{"formula": "FrRbSe2S2", "sg": "C2/m", "xc": "r2SCAN meta-GGA", "remark": "doubtful: it relaxed to a cell whose proportions differ from the given one's by over 8%", "formation energy [eV/atom]": -0.7}
{"formula": "PdCuSb2", "sg": "P-3m1, #164", "xc": "WC", "computed band gap [eV]": 0.0}
{"formula": "TiIrP", "sg": "P-62m, #189", "xc": "HSE06 hybrid DFT", "formation energy [eV/atom]": -1.2}
{"formula": "hcp elemental ruthenium", "sg": "P63/mmc, #194", "case": "under uniaxial strain of -1% in the [1-100] direction", "xc": "HSE06 hybrid DFT", "lowest optical phonon at the zone centre (negative if imaginary) [cm⁻¹]": 208.8}
{"formula": "TaRuCu", "sg": "I4mm", "xc": "PET-MAD-S 1.6 (machine-learned potential)", "bulk modulus [GPa]": 198}
{"formula": "MgZrRh", "sg": "P4/nmm, #129", "xc": "GGA-PBEsol", "computed band gap [eV]": 0.0}
{"formula": "AgLiHgSiS4", "sg": "I-4, #82", "xc": "HSE06 hybrid DFT", "density [g/cm³]": 4.541, "mean distance to the nearest neighbour [Å]": 2.279, "lattice constant a [Å]": 5.516, "lattice constant c [Å]": 11.34, "mean distance from the S site to its 4 nearest neighbours [Å]": 2.423}
{"formula": "AlB2N3", "sg": "I-4m2, #119", "case": "pressurized to 1.5 GPa", "xc": "GGA-PBEsol", "volume [Å³/atom]": 7}
{"formula": "dipotassium peroxide (KO)", "sg": "P42/mnm, #136", "xc": "HSE06 hybrid DFT", "computed smallest direct gap [eV]": 3.192, "median energy of the optical transitions [eV]": 12.60}
{"formula": "Rb2PbCd2S4", "sg": "C2/m, #12", "xc": "HSE06 hybrid DFT", "computed smallest direct gap [eV]": 2.802}
{"formula": "VGaO3", "sg": "R-3", "xc": "GGA-PBEsol", "volume [Å³/atom]": 10}
{"formula": "TaRh2B4", "sg": "Immm, #71", "case": "under uniaxial strain of -1.5% in the [001] direction", "xc": "SOGGA11", "density of states within about 0.2 eV of the Fermi level [states/eV per atom]": 0.228, "energy relative to the unstrained cell [meV/atom]": 2.750, "uniaxial stress, positive in tension [GPa]": -6.092}
{"formula": "InGa2Al2P5", "sg": "Imm2, #44", "xc": "r2SCAN meta-GGA", "hole mass (harmonic mean over directions) [m_e]": 0.320, "shear modulus (Hill average) [GPa]": 50.03, "Young's modulus (Hill average) [GPa]": 125.5, "Poisson's ratio (Hill average)": 0.254, "Vickers hardness (empirical estimate) [GPa]": 7.555}
{"formula": "Nb3MoS5Se3", "sg": "P3m1, #156", "xc": "HSE06+D3(BJ)", "formation energy [eV/atom]": -1.1}
{"formula": "SiGe", "sg": "P-6m2, #187", "xc": "r2SCAN meta-GGA", "volume [Å³/atom]": 21}
{"formula": "CaPdAgSi2", "sg": "I-4m2, #119", "xc": "r2SCAN meta-GGA", "resistivity times mean free path, ρλ (along c) [10⁻¹⁶ Ω m²]": 9.040}